{"formula": "Pd2Au5Zn5", "sg": "C2/m, #12", "xc": "r2SCAN meta-GGA", "electrons per atom (filled shells, Pd 4d)": 9.6, "band centre from the Fermi level (filled shells, Pd 4d) [eV]": -3.17, "electrons per atom (filled shells, Au 5d)": 9.8, "band centre from the Fermi level (filled shells, Au 5d) [eV]": -4.81, "electrons per atom (filled shells, Zn 3d)": 10, "band centre from the Fermi level (filled shells, Zn 3d) [eV]": -7.64}
{"formula": "La6RuTe5", "sg": "C2/m, #12", "xc": "r2SCAN+rVV10", "electrons per atom (filled shells, La 5d)": 2.1, "band centre from the Fermi level (filled shells, La 5d) [eV]": -2.72, "electrons per atom (filled shells, La 4f)": 0.2, "band centre from the Fermi level (filled shells, La 4f) [eV]": -2.12, "electrons per atom (filled shells, Ru 4d)": 7.3, "band centre from the Fermi level (filled shells, Ru 4d) [eV]": -2.09}
{"formula": "Mg3Rh3Bi", "sg": "R-3m, #166", "xc": "r2SCAN meta-GGA", "electrons per atom (filled shells, Rh 4d)": 8.8, "band centre from the Fermi level (filled shells, Rh 4d) [eV]": -2.57, "electrons per atom (filled shells, Bi 6s)": 1.7, "band centre from the Fermi level (filled shells, Bi 6s) [eV]": -12.37, "electrons per atom (filled shells, Bi 6p)": 3.6, "band centre from the Fermi level (filled shells, Bi 6p) [eV]": -4.41}
{"formula": "Cu3Al", "sg": "Pnma, #62", "xc": "r2SCAN meta-GGA", "electrons per atom (filled shells, Cu 3d)": 9.8, "band centre from the Fermi level (filled shells, Cu 3d) [eV]": -3.43, "electrons per atom (filled shells, Al 3p)": 2.8, "band centre from the Fermi level (filled shells, Al 3p) [eV]": -4.21}
{"formula": "Ti2WGa2", "sg": "P4/mbm, #127", "xc": "r2SCAN meta-GGA", "electrons per atom (filled shells, Ga 4p)": 2.5, "band centre from the Fermi level (filled shells, Ga 4p) [eV]": -2.70}
{"formula": "La2HfCo", "sg": "Pnma, #62", "xc": "r2SCAN meta-GGA", "electrons per atom (filled shells, Co 3d)": 7.9, "band centre from the Fermi level (filled shells, Co 3d) [eV]": -1.81}
{"formula": "HfVMn", "sg": "Amm2, #38", "xc": "r2SCAN meta-GGA", "electrons per atom (filled shells, Hf 5d)": 3.2, "band centre from the Fermi level (filled shells, Hf 5d) [eV]": -1.62, "electrons per atom (filled shells, V 3d)": 4.0, "band centre from the Fermi level (filled shells, V 3d) [eV]": -1.33, "electrons per atom (filled shells, Mn 3d)": 5.8, "band centre from the Fermi level (filled shells, Mn 3d) [eV]": -2.16}
{"formula": "GeNb3S6", "sg": "P63/mcm, #193", "xc": "r2SCAN meta-GGA", "electrons per atom (filled shells, Ge 4s)": 1.9, "band centre from the Fermi level (filled shells, Ge 4s) [eV]": -6.79, "electrons per atom (filled shells, Ge 4p)": 1.8, "electrons per atom (filled shells, Nb 4d)": 4.1, "electrons per atom (filled shells, S 3p)": 4.4, "band centre from the Fermi level (filled shells, S 3p) [eV]": -3.63}